Computed values

## rhombohedral VTe2 [R3m, no. 160], sheet, 4 ML
rev-vdW-DF2 results
net magnetization: 0.29 μB/atom

## AgMnBr3 [C2/m], (110) surface, 11.5 Å film
HSE06 results
net magnetization: 1.00 μB/atom

## In2CrAlO6 [R3]
HSE06 results
net magnetization: 0.30 μB/atom

## orthorhombic Co2In3AgCu4 [Amm2, no. 38]
r2SCAN results
net magnetization: 0.36 μB/atom

## Fe2Ir [C2/m], (100) surface, 16.7 Å film
HSE06 results
net magnetization: 2.44 μB/atom

## Tm, (001) film, ~8 Å thick, outermost Tm replaced by La
PBEsol results
remark: doubtful
net magnetization: 0.52 μB/atom

## RbMnSe2 [I-4m2]
HSE06 results
net magnetization: 1.00 μB/atom

## Rh6CoPt2, (100) film, film thickness ~11 Å, plane indexed on the ordered lattice, Ir replacing the outermost Rh atoms
PBEsol results
net magnetization: 0.33 μB/atom

## rhombohedral Co4Cu [R-3m, no. 166], (10-11) surface plane, 8.5 Å thick film
PBEsol results
net magnetization: 1.36 μB/atom

## tetragonal Rb3NiO2 [P42/mnm, no. 136], (100) surface plane, 6.2 Å thick film
r2SCAN results
remark: doubtful
net magnetization: 0.27 μB/atom

## tetragonal Co8Si [I4/mmm, no. 139]
PBEsol results
net magnetization: 1.21 μB/atom

## orthorhombic CoPt5 [Cmmm, no. 65]
r2SCAN results
net magnetization: 0.61 μB/atom

## tetragonal Na2Fe2OSe2 [I4/mmm, no. 139], (100) surface plane, 6.0 Å thick film
r2SCAN results
net magnetization: 1.14 μB/atom

## tetragonal Sc2ZrCo3 [P4/mmm, no. 123]
HSEsol results
net magnetization: 0.21 μB/atom

## rhombohedral Ru2CoNi2Al3 [R3m, no. 160]
PBEsol results
net magnetization: 0.31 μB/atom

## LiMgPdSn-type TiFeCoSn, (110) surface plane, 4.2 Å thick film
SOGGA results
remark: doubtful
net magnetization: 0.35 μB/atom

## tetragonal Sc5Co4Sn [P4/mmm, no. 123]
r2SCAN results
remark: doubtful: it relaxed to a cell whose proportions differ from the given one's by over 8%
net magnetization: 0.17 μB/atom

## orthorhombic Fe7Co2Al3 [Immm, no. 71]
PBEsol results
net magnetization: 1.37 μB/atom

## LuFe4Ge2 [P42/mnm], (100) surface, 10.5 Å film
PBEsol results
net magnetization: 0.64 μB/atom

## trigonal NaTl2CrCl6 [P-3m1, no. 164], (11-20) surface plane, 6.9 Å thick film
HISS results
net magnetization: 0.30 μB/atom

## hexagonal NdCuSi [P63/mmc, no. 194]
PBEsol+SOC results
net magnetization: 1.05 μB/atom

## BaYb2NiO5, (100) film, about 7 Å thick
PBEsol results
remark: doubtful: the cells may be in different spin or electronic states, so their differences needn't come from the stated change
net magnetization: 0.11 μB/atom

## tetragonal HoAu2 [I4/mmm, no. 139]
r2SCAN results
net magnetization: 1.31 μB/atom

## monoclinic Ba2Ca2MnCoN4 [Cm, no. 8]
BEEF-vdW results
net magnetization: 0.35 μB/atom